CaGaP (space group Pnma, #62), (101)-oriented surface
functional: r2SCAN meta-GGA
surface energy: 0.8 J/m²

Sc₄GeTe₃ (space group Cmmm, #65)
functional: r2SCAN meta-GGA
bulk modulus B: 69 GPa

CaNbN₂ (space group R3̄m, #166), neutral vacancy on the N sublattice, N-rich
functional: r2SCAN meta-GGA
defect formation enthalpy ΔH_f: 3.3 eV

perovskite YScO₃
functional: r2SCAN (on a learned potential's structures, which DFT didn't relax again where its forces were small, with any size correction from that potential's own relaxations)
remark: here with no correction for the supercell's size
3D percolation barrier for interstitial H migration: 0.605 eV

LiSr2Si3 (space group Fddd)
functional: r2SCAN meta-GGA
elastic shear modulus: 38 GPa
modulus of elasticity: 90 GPa

Ru63Pt (space group Fmm2)
functional: r2SCAN meta-GGA
density: 12.60 g/cc
energy above the convex hull of competing phases: 2 meV per atom
E_coh per atom: 6.29 eV atom⁻¹
density of states at the Fermi level: 0.73 per eV per atom

Li₂Nb₄O₁₁ (space group C2/c, #15), neutral vacancy on the O sublattice
functional: r2SCAN meta-GGA
total magnetic moment difference (cell with one vacancy minus perfect cell): 0.00 Bohr magnetons

Lu₄MnS₇ (space group C2/m, #12)
functional: r2SCAN meta-GGA
bulk modulus B: 75 GPa

MgCuZn (space group Imma), (211) surface, slab: large
functional: r2SCAN meta-GGA
hydrogen adsorption energy calculated with the r²SCAN functional: -0.33 eV
DFT-r2SCAN CO adsorption energy: -1.04 eV
r2SCAN adsorption energy of H relative to that of CO: 0.71 eV

MnNb₃Se₈ (space group P6̄m2, #187)
functional: r2SCAN+rVV10
density: 6.08 g/cc
energy above the convex hull of competing phases: 32 meV per atom
E_coh per atom: 4.68 eV atom⁻¹
density of states at the Fermi level: 0.35 per eV per atom

DyHf4N6 (space group Cmcm)
functional: r2SCAN meta-GGA
remark: 4f levels left out
theoretical bandgap: 0.0 eV

Y₆BiSe₄ (space group Cmcm, #63)
functional: r2SCAN+rVV10
formation energy per atom: -1.7 eV atom⁻¹

Hf₃ZnN (space group Cmcm, #63), Mg interstitial
functional: r2SCAN meta-GGA
change in total cell magnetisation on addition of one magnesium atom: 0.00 Bohr magnetons

Cs2LiNbO4 (space group Cmc21)
functional: r2SCAN meta-GGA
ε_STH − ε_VBM: 1.43 eV
hole self-trapping energy: 0.58 eV

Y₄Mo₄O₁₁ (space group Pbam, #55)
functional: r2SCAN+U
density: 6.08 g/cc
energy above the convex hull of competing phases: 107 meV per atom

Nb₂Pd₃Se₈ (space group Pbam, #55)
functional: r2SCAN+rVV10
magnetic moment per atom: 0.0 Bohr magnetons per atom